First-principles data

Q: What does DFT (LDA) give for the (10-10) surface of Sc2GeSe in R-3m (4.4 Å film)?
A: The density of states within about 0.2 eV of the Fermi level is 0.752 states/eV per atom.